DFT results

Li3BN2 in P42/mnm, at 5 GPa | DD-RSH-CAM | calculated minimum vertical band gap: 6.294 eV
1T-HfS2 in P-3m1, +0.5% biaxial strain in the (0001) plane | TM | calculated minimum vertical band gap: 1.960 eV
Ag2 Hg1 S4 Sn1 in I-42m, tetragonal | HSEsol | calculated minimum vertical band gap: 0.855 eV; vs expt.: Ag2 Hg1 S4 Sn1 (wurtzite-stannite, Pmn21): band gap = 1.32 eV
K1 Li1 Mg1 Te2 in I-4m2, tetragonal | QSGW | calculated minimum vertical band gap: 4.149 eV
Bi2 Ca1 O6 in P-31m, trigonal | mTASK | calculated minimum vertical band gap: 2.625 eV
Fr2AgAsCl6 in Fm-3m, -1.2% biaxial strain in the (001) plane | r²SCAN | calculated minimum vertical band gap: 2.550 eV
C6H4ClNO2 in P1, triclinic, at a pressure of 3 GPa | mBEEF | calculated minimum vertical band gap: 3.488 eV
Ba3STe2 in I4/mmm | PBEsol+D3(BJ) | calculated minimum vertical band gap: 1.333 eV